When initially bare diamond(100), with symmetric dimers (2×1), after adsorbing 11.9 F per nm² (1.01 nm² cell) is calculated with r2SCAN+rVV10 (remark: from a provisional projection; r2SCAN+rVV10's magnetism here may be an artefact), the mean ICOHP of the intact C–C back bonds before modification, for surface C bonded to 1 F of the added atoms is -12.84 eV and the ⟨ICOHP⟩ of intact C–C backbonds, after modification, surface C with 1 added F is -10.23 eV. When 4H-SiC(0001), with one H on each top Si atom, after adsorbing 24.4 O per nm² (in-plane supercell area: 0.98 nm2) is calculated with r2SCAN+rVV10 (remark: a rebuilt layer, which a real surface needn't reach; from a provisional projection; on the hexagonally stacked one of this polytype's two terraces), the average Si-C back-bond ICOHP before surface modification (bonds that stay intact, surface Si that receives 1 added O) is -7.13 eV and the average Si-C back-bond ICOHP after surface modification (unbroken bonds, surface Si with 1 added O) is -7.25 eV.